With r2SCAN+SOC, we obtain for a (1 0 1) slab of tetragonal Ta4Rh5In (P4/mmm) (thickness t = 8.5 Å) a density of states within about 0.2 eV of the Fermi level of 0.780 states/eV per atom.

With HSE06, we obtain for a (100)-oriented film of MnAl (~8 Å thick, indexed on the ordered crystal's axes, outermost Al replaced by Sn) a density of states within about 0.2 eV of the Fermi level of 0.299 states/eV per atom, a spin polarisation near the Fermi level of -18.78 % and a largest spin moment on one atom of 3.848 μB.

Calculations on a (1 1 0) slab of tetragonal Y3Pd2Al (P4/mmm) (thickness t = 7.3 Å) with PBEsol yield a density of states within about 0.2 eV of the Fermi level of 0.621 states/eV per atom.

Calculations on a (1 0 0) slab of tetragonal Zr2Rh2Au (P4/mbm) (thickness t = 11.0 Å) with HSE06 (remark: doubtful: the cells may differ in a second way, such as a distortion that only some of them made, so their differences needn't come from the stated change) yield a density of states within about 0.2 eV of the Fermi level of 0.406 states/eV per atom.

With PBEsol, we obtain for a (1 0 0) slab of tetragonal Mg2Sn5 (P4/mbm) (thickness t = 15.6 Å) a density of states within about 0.2 eV of the Fermi level of 0.440 states/eV per atom.

With HSE06, we obtain for a (1 1 0) slab of tetragonal Pd8Cu (I4/mmm) (thickness t = 5.8 Å) a density of states within about 0.2 eV of the Fermi level of 0.597 states/eV per atom.

Calculations on a (0 1 0) slab of orthorhombic Ti3Ru (Cmcm) (thickness t = 13.3 Å) with PBEsol yield a density of states within about 0.2 eV of the Fermi level of 1.101 states/eV per atom.

Calculations on a (10-11) slab of rhombohedral Ti2In2N (R-3m) (thickness t = 10.8 Å) with r²SCAN yield a density of states within about 0.2 eV of the Fermi level of 0.631 states/eV per atom.

Calculations on a (1 1 0) slab of tetragonal Ir4Ni5 (I4/mmm) (thickness t = 5.5 Å) with HSE06 yield a density of states within about 0.2 eV of the Fermi level of 1.081 states/eV per atom.

Calculations on a (10-10) slab of rhombohedral BaPdAg2In4 (R-3m) (thickness t = 4.0 Å) with HSEsol yield a density of states within about 0.2 eV of the Fermi level of 0.532 states/eV per atom.

Calculations on a (10-10) slab of hexagonal Ba2Al (P-62m) (thickness t = 7.6 Å) with HSE06 yield a density of states within about 0.2 eV of the Fermi level of 1.236 states/eV per atom.

With HSE06, we obtain for a (100)-oriented film of Mn2Hg5 (t ≈ 10 Å, outermost Hg atoms replaced with Ag) a density of states within about 0.2 eV of the Fermi level of 0.377 states/eV per atom, a spin polarisation near the Fermi level of -25.46 % and a largest spin moment on one atom of 4.490 μB.

With r²SCAN, we obtain for the (11-20) surface of SrPdP (P-6m2) (10.2 Å film) a density of states within about 0.2 eV of the Fermi level of 0.547 states/eV per atom.

Calculations on a (10-10) slab of hexagonal Y3IrAu2In3 (P-62m) (thickness t = 13.2 Å) with vdW-DF-C09 yield a density of states within about 0.2 eV of the Fermi level of 0.791 states/eV per atom.

Calculations on the (100) surface of Th2Pd2In (P4/mbm) (7.8 Å film) with r²SCAN yield a density of states within about 0.2 eV of the Fermi level of 0.730 states/eV per atom.

Calculations on the (101) surface of Y5NiAu4 (P4/mmm) (13.8 Å film) with PBEsol yield a density of states within about 0.2 eV of the Fermi level of 0.707 states/eV per atom.